According to r²SCAN+SOC, AuMg4PtRh2(10-10) surface in R-3m (thickness t = 3.8 Å) (remark: doubtful: it includes the strain energy of another functional's geometry) has an E_surf of 1.6 J m-2.

According to PBEsol, the (010) surface of Sr4BiBr5 in C2/m (9.2 Å film) has an E_surf of 0.4 J m-2.

At the PBEsol level, K2PtCl6-type Cl6K2Ti(1 1 1) surface (thickness t = 11.2 Å) shows an E_surf of 0.1 J m-2.

At the PET-OMat-S (machine-learned potential) level, AuBa2Mg(11-20) surface in R3m (thickness t = 9.5 Å) shows an E_surf of 0.3 J m-2.